Computed values

| Crystal | Space group | System | Theory | Remark | Result |
|---|---|---|---|---|---|
| Sn<sub>3</sub>SeTe<sub>2</sub> | I4/mmm, no. 139 | at 1 gigapascals | DFT (PBEsol) | - | mean atomic volume 29.0 Å³ per atom |
| V<sub>4</sub>O<sub>5</sub> | I4/m, no. 87 | lattice fixed to that of Ti<sub>4</sub>O<sub>5</sub> | hybrid DFT (HSE06) | - | magnetic moment 1.11 μB per atom |
| Ti<sub>4</sub>InN<sub>2</sub>S | P-6m2, no. 187 | (11-20)-plane biaxial strain: +1.2% | WC | - | D(E) averaged from about 0.2 eV below to about 0.2 eV above E<sub>F</sub> 0.545 states/eV per atom |
| monoclinic ScOF | P2<sub>1</sub>/c, no. 14 | (001)-plane biaxial strain: +2% | DFT-LDA | doubtful | m<sub>e</sub>* 2.60 m₀ |